With r2SCAN on r2SCAN+rVV10 geometries, we obtain for a C atom (in C3NiO3; bonded to O and Ni) of reacted Ni(CO)4 (split into C3NiO3 (on Al and Ni) and CO (on Ni)) on bare NiAl(110) surface (surface coverage 1.08 nm⁻²) (remark: other products may be lower) a C Bader charge (ground state) of 1.04 e, a Bader atomic charge q(C) in the core-hole final state, hole charge counted of 0.38 e and a Bader electrons gained by the adsorbate upon core-hole creation (overestimates the charge transfer) of 1.04.
With DFT (r2SCAN), we obtain for the germanium–carbon complex (GeAl–CN) in AlN (charge 0, atom: C with 1 Ge at 1.85 Å and 3 Al at 1.92 to 1.94 Å, part of the defect) a net Bader charge on C in the ground state of -2.50 e.
With r2SCAN on r2SCAN+rVV10 geometries, we obtain for a C atom (bonded to 3 H and Si; one of 3 alike) of intact adsorbed SiMe3(OMe) on dried a-SiO2 with strained, exposed Si atoms and 1.4 free OH groups per nm² (surface coverage 0.69 nm⁻²) (remark: one small patch, and a learned potential made the glass; the surface is metastable, as it has a lower form) a C Bader charge (ground state) of -0.77 e, a Bader atomic charge q(C) in the core-hole final state, hole charge counted of -1.42 e, a Bader electrons gained by the adsorbate upon core-hole creation (overestimates the charge transfer) of 0.07 and a CLS_max − CLS_min for C 1s over like atoms (initial state) of 0.23 eV.
Calculations on a C atom (bonded to H and 2 C, and to Si of the surface; C-C 1.47 to 1.57 Å, C-surface Si 1.95 Å) of intact adsorbed aniline on clean β-Si3N4(0001) surface (surface coverage 0.67 nm⁻²) with r2SCAN on r2SCAN+rVV10 geometries (remark: the surface is metastable, as it has a lower form) yield a C Bader charge (ground state) of -0.56 e, a Bader atomic charge q(C) in the core-hole final state, hole charge counted of -1.32 e and a Bader electrons gained by the adsorbate upon core-hole creation (overestimates the charge transfer) of 0.42.
Calculations on a C atom (bonded to 3 H and C; one of 2 alike) of intact adsorbed iPrOH on bare TiN(100) surface (surface coverage 0.86 nm⁻²) with r2SCAN on r2SCAN+rVV10 geometries (remark: the hole is probably overscreened in this small cell) yield a Bader atomic charge q(C) in the core-hole final state, hole charge counted of -1.16 e and a Bader electrons gained by the adsorbate upon core-hole creation (overestimates the charge transfer) of 0.59.
Calculations on a C atom (bonded to 3 H and N; one of 2 alike) of intact adsorbed SiMe3(NMe2) on fluorinated (-111) facet of m-HfO2 (θ_F = 18.3 nm⁻²) (surface coverage 0.76 nm⁻²) with r2SCAN on r2SCAN+rVV10 geometries (remark: the surface is metastable, as it has a lower form; a bond of the surface opens) yield a C Bader charge (ground state) of 0.23 e, a Bader atomic charge q(C) in the core-hole final state, hole charge counted of -0.79 e, a Bader electrons gained by the adsorbate upon core-hole creation (overestimates the charge transfer) of 0.10 and a CLS_max − CLS_min for C 1s over like atoms (initial state) of 0.30 eV.
With r2SCAN on r2SCAN+rVV10 geometries, we obtain for a C atom (bonded to 3 H and Si; one of 3 alike) of intact adsorbed SiMe3(NMe2) on p(2×2) asymmetric-dimer reconstruction of clean Ge(100) (surface coverage 0.78 nm⁻²) a C Bader charge (ground state) of -0.73 e, a Bader atomic charge q(C) in the core-hole final state, hole charge counted of -1.42 e, a Bader electrons gained by the adsorbate upon core-hole creation (overestimates the charge transfer) of 0.14 and a CLS_max − CLS_min for C 1s over like atoms (initial state) of 0.17 eV.
Calculations on a C atom (in C8H12Pt; bonded to 3 H and Pt) of reacted Pt(MeCp)Me3 (split into C8H12Pt (on Al and Ru), CH3 (on Al and Ru) and H (on Ru)) on bare RuAl(110) surface (surface coverage 1.00 nm⁻²) with r2SCAN on r2SCAN+rVV10 geometries (remark: other products may be lower) yield a C Bader charge (ground state) of -0.14 e, a Bader atomic charge q(C) in the core-hole final state, hole charge counted of -1.07 e and a Bader electrons gained by the adsorbate upon core-hole creation (overestimates the charge transfer) of 0.86.
With r2SCAN on r2SCAN+rVV10 geometries, we obtain for a C atom (bonded to 3 H and C) of intact adsorbed BuSH on clean C54-TiSi2(001) slab (surface coverage 0.64 nm⁻²) (remark: the thin slab distorts; the surface is metastable, as it has a lower form) a C Bader charge (ground state) of -0.05 e, a Bader atomic charge q(C) in the core-hole final state, hole charge counted of -1.12 e and a Bader electrons gained by the adsorbate upon core-hole creation (overestimates the charge transfer) of 0.35.
Calculations on a C atom (in C11H13Hf; bonded to 3 H and Hf, and to Mo of the surface) of reacted HfCp2Me2 (split into C11H13Hf (on Mo) and CH3 (on Mo)) on clean Mo(110) (surface coverage 0.89 nm⁻²) with r2SCAN on r2SCAN+rVV10 geometries (remark: other products may be lower) yield a C Bader charge (ground state) of -0.60 e, a Bader atomic charge q(C) in the core-hole final state, hole charge counted of -1.26 e and a Bader electrons gained by the adsorbate upon core-hole creation (overestimates the charge transfer) of 0.66.
With r2SCAN on r2SCAN+rVV10 geometries, we obtain for a C atom (bonded to 3 H and C; one of 4 alike) of intact adsorbed SiH3(NiPr2) on Ru(0001), with a quarter layer of O in hcp hollows (2×2) (coverage 0.99 per nm²) (remark: at best metastable, as a reacted form is lower; the hole is probably overscreened in this small cell) a Bader atomic charge q(C) in the core-hole final state, hole charge counted of -1.10 e and a Bader electrons gained by the adsorbate upon core-hole creation (overestimates the charge transfer) of 0.32.
Calculations on a C atom (in C5H9N2, which has no bond to the surface; bonded to H and 2 N) of reacted 1,3-dimethylimidazol-2-ylidene (turned into C5H9N2 (with H from the slab, with no bond to the surface)) on OH/H-terminated Si(100)-(2×1) (one of each per dimer, all OH on the same side of the dimer row) (surface coverage 0.85 nm⁻²) with r2SCAN on r2SCAN+rVV10 geometries (remark: other products may be lower; less sure, as electrons probably drifted into a level that the hole pulls down) yield a Bader atomic charge q(C) in the core-hole final state, hole charge counted of -0.16 e and a Bader electrons gained by the adsorbate upon core-hole creation (overestimates the charge transfer) of 0.13.
With r2SCAN on r2SCAN+rVV10 geometries, we obtain for a C atom (bonded to 3 H and Si; one of 12 alike) of gaseous bis(bis(trimethylsilyl)amido)germanium (Ge(hmds)2) (gas phase, single molecule) a C Bader charge (ground state) of -0.71 e, a Bader atomic charge q(C) in the core-hole final state, hole charge counted of -1.41 e and a CLS_max − CLS_min for C 1s over like atoms (initial state) of 0.13 eV.
Calculations on a C atom (bonded to 3 H and C; one of 6 alike) of gaseous bis(tert-butylimido)bis(dimethylamido)molybdenum (Mo(NtBu)2(NMe2)2) (isolated molecule) with r2SCAN on r2SCAN+rVV10 geometries yield a C Bader charge (ground state) of 0.02 e and a Bader atomic charge q(C) in the core-hole final state, hole charge counted of -1.09 e.
With r2SCAN on r2SCAN+rVV10 geometries, we obtain for a C atom (in C6H15InN; bonded to 3 H and N; one of 2 alike) of reacted (3-dimethylaminopropyl)dimethylindium (split into C6H15InN (on Cu) and CH3 (on Cu)) on bare Cu(111) (coverage 1.14 per nm²) (remark: other products may be lower) a C Bader charge (ground state) of 0.33 e, a Bader atomic charge q(C) in the core-hole final state, hole charge counted of -0.80 e, a Bader electrons gained by the adsorbate upon core-hole creation (overestimates the charge transfer) of 0.52 and a CLS_max − CLS_min for C 1s over like atoms (initial state) of 0.09 eV.
With r2SCAN on r2SCAN+rVV10 geometries, we obtain for a C atom (in C6H15O3Si; bonded to 3 H and C; one of 3 alike) of reacted Si(OEt)4 (split into C6H15O3Si (on O and Zn) and C2H5O (on Zn)) on bare amorphous InGaZnO4 (coverage 0.86 per nm²) (remark: one small patch, and a learned potential made the glass; other products may be lower) a C Bader charge (ground state) of 0.02 e, a Bader atomic charge q(C) in the core-hole final state, hole charge counted of -1.11 e, a Bader electrons gained by the adsorbate upon core-hole creation (overestimates the charge transfer) of 0.11 and a CLS_max − CLS_min for C 1s over like atoms (initial state) of 0.27 eV.
Calculations on a C atom (in C4H9S; bonded to 2 H, C and S) of reacted BuSH (split into C4H9S (on W) and H (on W)) on clean W(110) (surface coverage 0.88 nm⁻²) with r2SCAN on r2SCAN+rVV10 geometries (remark: other products may be lower) yield a C Bader charge (ground state) of -0.10 e, a Bader atomic charge q(C) in the core-hole final state, hole charge counted of -1.07 e and a Bader electrons gained by the adsorbate upon core-hole creation (overestimates the charge transfer) of 0.75.
Calculations on a C atom (in C10H24MoN3; bonded to 3 H and N; one of 2 alike) of the adsorbed product of the step O-H* + Mo(NtBu)2(NMe2)2 → O-Mo(NtBu)2(NMe2)* + HNMe2 on hydroxyl-covered (0001) face of alpha-Al2O3 bearing 15.3 bridged OH groups per square nanometre (surface coverage 0.73 nm⁻²) with r2SCAN on r2SCAN+rVV10 geometries (remark: the product may have lower forms) yield a C Bader charge (ground state) of 0.31 e, a Bader atomic charge q(C) in the core-hole final state, hole charge counted of -0.77 e and a Bader electrons gained by the adsorbate upon core-hole creation (overestimates the charge transfer) of 0.13.
Calculations on a C atom (in C6H18HfN3; bonded to 3 H and N; one of 6 alike) of the adsorbed product of the step O-H* + Hf(NMe2)4 → O-Hf(NMe2)3* + HNMe2 on Si0.5Ge0.5(100) surface with OH bound to the Si atom and H to the Ge atom of each dimer, on alternating sides of the row (surface coverage 0.82 nm⁻²) with r2SCAN on r2SCAN+rVV10 geometries (remark: one random arrangement of the alloy; the product may have lower forms) yield a C Bader charge (ground state) of 0.41 e, a Bader atomic charge q(C) in the core-hole final state, hole charge counted of -0.75 e, a Bader electrons gained by the adsorbate upon core-hole creation (overestimates the charge transfer) of 0.09 and a CLS_max − CLS_min for C 1s over like atoms (initial state) of 0.20 eV.
Calculations on a C atom (in C2H5; bonded to 2 H and C, and to 2 Rh of the surface) of reacted ZnEt2 (split into C2H5Zn (on Rh) and C2H5 (on Rh)) on clean Rh(111) (surface coverage 1.01 nm⁻²) with r2SCAN on r2SCAN+rVV10 geometries (remark: other products may be lower) yield a C Bader charge (ground state) of -0.18 e, a Bader atomic charge q(C) in the core-hole final state, hole charge counted of -1.04 e and a Bader electrons gained by the adsorbate upon core-hole creation (overestimates the charge transfer) of 0.79.
With r2SCAN on r2SCAN+rVV10 geometries, we obtain for a C atom (in C6H15O3Si; bonded to 2 H, O and C; C-O 1.42 Å, C-C 1.51 Å; one of 2 alike) of reacted Si(OEt)4 (split into C6H15O3Si (on Ir and O) and C2H5O (on Ir)) on Ir(111)-(2×2) with 0.25 ML of O in fcc sites (surface coverage 0.98 nm⁻²) (remark: other products may be lower) a C Bader charge (ground state) of 0.50 e, a Bader atomic charge q(C) in the core-hole final state, hole charge counted of -0.56 e, a Bader electrons gained by the adsorbate upon core-hole creation (overestimates the charge transfer) of 0.39 and a CLS_max − CLS_min for C 1s over like atoms (initial state) of 0.15 eV.
Calculations on a C atom (bonded to H, N and 2 C; C-N 1.45 Å, C-C 1.52 to 1.53 Å) of gaseous N,N'-diisopropylformamidine (HiPr-fmd) (gas phase, single molecule) with r2SCAN on r2SCAN+rVV10 geometries yield a C Bader charge (ground state) of 0.45 e and a Bader atomic charge q(C) in the core-hole final state, hole charge counted of -0.69 e.
Calculations on a C atom (bonded to 2 O, and to O of the surface) of intact adsorbed CO2 on bare MgO(100) surface (surface coverage 0.71 nm⁻²) with r2SCAN on r2SCAN+rVV10 geometries (remark: less sure, as electrons probably drifted into a level that the hole pulls down) yield a Bader atomic charge q(C) in the core-hole final state, hole charge counted of 0.86 e and a Bader electrons gained by the adsorbate upon core-hole creation (overestimates the charge transfer) of 0.70.
With r2SCAN on r2SCAN+rVV10 geometries, we obtain for a C atom (bonded to 4 F) of gaseous carbon tetrafluoride (CF4) (gas phase, single molecule) a C Bader charge (ground state) of 2.62 e and a Bader atomic charge q(C) in the core-hole final state, hole charge counted of 1.56 e.
Calculations on a C atom (bonded to H, 2 C and Hf; one of 10 alike) of gaseous dichlorobis(cyclopentadienyl)hafnium (HfCp2Cl2) (isolated molecule) with r2SCAN on r2SCAN+rVV10 geometries yield a C Bader charge (ground state) of -0.17 e, a Bader atomic charge q(C) in the core-hole final state, hole charge counted of -1.27 e and a CLS_max − CLS_min for C 1s over like atoms (initial state) of 0.26 eV.